{"compound": "N3 Sc1 Zr2", "space_group": "Immm, no. 71", "method": "r²SCAN", "calculated energy band gap [eV]": 0.00}
{"compound": "Cu3 S3 Se1 V1", "space_group": "R3m, no. 160", "method": "GGA-PBEsol", "lowest q = 0 optical phonon frequency ν_opt (minus sign if imaginary) [cm-1]": 88.23, "average electronic part of the relative permittivity": 7.914, "direction-averaged n(0)": 2.813}
{"compound": "Mo1 Pd1 Ta2", "space_group": "P4/mmm, no. 123", "method": "HSE", "lowest q = 0 optical phonon frequency ν_opt (minus sign if imaginary) [cm-1]": 104.3}
{"compound": "LiScAgAl", "space_group": "F-43m", "method": "WC", "calculated energy band gap [eV]": 0.00}
{"compound": "Al1 Au4 Hf1", "space_group": "Cmmm, no. 65", "method": "r²SCAN", "near-Fermi-level density of states (DOS, window half-width ≈ 0.2 eV) [states/eV per atom]": 0.143, "orientationally averaged unscreened plasma frequency [eV]": 4.274, "ρ0λ averaged over transport directions [10⁻¹⁶ Ω m²]": 27.88}
{"compound": "ordered Mg0.75Zn0.25Ge2", "space_group": "R-3m, no. 166", "method": "HSE", "cell volume per atom [Å3/atom]": 20.7}
{"compound": "Al4 N3 P1", "space_group": "P3m1, no. 156", "system": "at the lattice parameters of Ga4N3P", "method": "r2SCAN+SOC", "near-Fermi-level density of states (DOS, window half-width ≈ 0.2 eV) [states/eV per atom]": 0.040}
{"compound": "KTlCu4Nb2S8", "space_group": "Pm", "system": "+2% biaxial strain in the (100) plane", "method": "r²SCAN", "average electronic part of the relative permittivity": 5.435, "direction-averaged n(0)": 2.331}
{"compound": "Hf1 P4 Ta3", "space_group": "Pm-3m, no. 221", "method": "GGA-PBEsol", "K0 [GPa]": 186}
{"compound": "Al6 Co3 Ni1 Ti2", "space_group": "I4mm, no. 107", "method": "HISS", "calculated energy band gap [eV]": 0.00}
{"compound": "Zr3Ru6Sn2Ge", "space_group": "Immm", "method": "GGA-PBEsol", "formation energy per atom [eV per atom]": -0.60}
{"compound": "P1 Pt3 Sr1", "space_group": "P4mm, no. 99", "method": "LDA", "cell volume per atom [Å3/atom]": 17.6}
{"compound": "Sc6Al2O", "space_group": "Fm-3m", "method": "HSE", "K0 [GPa]": 84}
{"compound": "ScPt2Ga", "space_group": "P63/mmc", "method": "r²SCAN", "cell volume per atom [Å3/atom]": 17.1}
{"compound": "C1 Ta1 V1", "space_group": "Cm, no. 8", "method": "SCAN+rVV10", "cell volume per atom [Å3/atom]": 12.2}
{"compound": "MoCd4", "space_group": "Im-3m", "system": "on the lattice of MoIn4", "method": "HSE", "near-Fermi-level density of states (DOS, window half-width ≈ 0.2 eV) [states/eV per atom]": 0.349, "spin polarization near EF [%]": -72.10, "max. atomic spin moment ms [μB]": 2.864}